First-principles data

ordered Pt2Ge0.5Si0.5 (space group No. 187)
functional: PBEsol
density of states within about 0.2 eV of the Fermi level: 0.454 states/eV per atom

MnBi2Te4, nanosheet
functional: SCAN
largest spin moment on one atom: 4.324 μB

AlBP2 (space group Pm), -1% uniaxial strain along [001]
functional: PBE
remark: doubtful
mean electron effective mass: 0.39 m_e

LuPb2TaO6 (space group No. 146), with the lattice vectors of LaPb2TaO6
functional: PBE
mean distance to the nearest neighbour: 2.142 Å
mean distance from the Lu site to its 6 nearest neighbours: 2.280 Å